Computed values

IrSi (Pnma), MnP-type structure, axes b < a < c, in tension along [001], other stresses relaxed | PBEsol (remark: the same calculation in r2SCAN missed its lab check) | ideal tensile strength σ_ideal at the first Cauchy stress maximum: 24.5 GPa
Si₃N₄ (P31c), α-Si₃N₄ prototype, [0001] tension, other five stress components relaxed | HSE06 on r2SCAN geometries (remark: the same calculation in r2SCAN missed its lab check) | ideal strength in tension, estimated at the strain where the r2SCAN stress peaks: 63.4 GPa
NbN (Fm-3m), [221] tensile deformation with full transverse and shear relaxation | PBEsol (remark: the same calculation in r2SCAN missed its lab check; in r2SCAN the structure is unstable, or nearly so, even before it's strained; the functionals may not fail in the same way; earlier instabilities weren't tested) | ideal tensile strength σ_ideal at the first Cauchy stress maximum: 56.6 GPa
HfS2 (P-3m1), 1T polytype, in tension along [2-1-10], other stresses relaxed | HSE06 on r2SCAN+rVV10 geometries (remark: the same calculation in r2SCAN+rVV10 missed its lab check; in r2SCAN+rVV10 an instability sets in before the peak) | ideal strength in tension, estimated at the strain where the r2SCAN+rVV10 stress peaks: 24.2 GPa